Calculations on the Sc atom at the [1-210]-axis symmetric tilt grain boundary on the (10-12) plane of hcp Ru (1 solute atom per 0.69 nm²) with RPBE (remark: the same calculation in r2SCAN missed its lab check) yield a min E_seg vs. substitutional solute in bulk Ru (E_seg < 0: segregation favored) of -0.82 eV.